* monoclinic Ge2 Pt1 Rh1 in P2_1/c: r2SCAN volume 15.8 Å^3/atom
* Pt/Ru(0001) at −1.5% strain, 300 °C, 3000 Pa: RPBE (remark: counted from water less hydrogen) energy of O* 2.37 eV
* beta-molybdenum monoboride in Cmcm: r2SCAN+rVV10 theoretical Eg 0.00 eV [expt.: band gap 0 eV (β, metallic, no gap)]
* Sc2Pd2Hg in P4mm: r2SCAN+rVV10 theoretical Eg 0.00 eV
* monoclinic Be1 K2 O2 in P2_1/c: r2SCAN mass density 2.50 g/cc, formation energy ΔEcp relative to the most competing phases 22 meV atom⁻¹, cohesive energy 4.22 eV atom⁻¹
* CH3|Si3|CN at −2.6% strain with 5×10¹² electrons per cm²: VASP (PBE, rigid bands) electric-field-induced change in Eg -20 meV
* Si: silicon with 3 As added and 2 Si removed, in charge state +2, structure df7f8a: our DFT code (PBEsol) energy difference ΔE with respect to the starting configuration -0.68 eV
* BAs-based alloy (BP fraction: 25%, dopant: Si, doping level: 10^17.44/cm³, growth temp.: 900 °C, anion share: 0): our DFT code (r2SCAN) (remark: an upper limit) log₁₀ of the concentration of compensating charges in cm⁻³ 12
* 4H polytype of SiC containing 10^17.8 Al dopant atoms/cm³ after 1500 °C growth in a 10^−1 bar hydrogen ambient with anion share 1 followed by annealing at 1200 °C: HSE06 defect energies in mass action (remark: hydrogen from H2 or its compound with the anion, whichever gives it the lower chemical potential) log₁₀ of the free-hole density nh in cm⁻³ 16.91, dopant supersaturation -0.997 eV
* monoclinic Ca3 Si4 in C2/c: r2SCAN formation energy ΔEcp relative to the most competing phases 23 meV atom⁻¹, density of states at the Fermi level 0.40 per eV per atom
* strained Ru/Co4/Ti1/Pt1 heterostructure (ε = −2.3%): spin-polarised PBEsol work function (WF) 4.59 eV, capping-layer work of separation W_sep 5.69 J m⁻²
* tetragonal Al1 B1 Cd1 Se4 in I-4: r2SCAN+rVV10 mass density 4.98 g/cc, formation energy ΔEcp relative to the most competing phases 34 meV atom⁻¹, cohesive energy 3.79 eV atom⁻¹
* tetragonal Al2 Be1 Te4 in I-4: HSE06+D3 volume 27.1 Å^3/atom
* C in Al22Ga26N48 at +1% strain: HSE (32% exact exchange) formation energy relative to the unstrained binary compounds 7 meV per cation
* Hf3Mo2C4 in R-3m: r2SCAN magnetization M 0.00 Bohr magnetons per atom
* orthorhombic Ca2 S4 Ti1 in Cmmm: r2SCAN ΔEf -2.00 eV atom⁻¹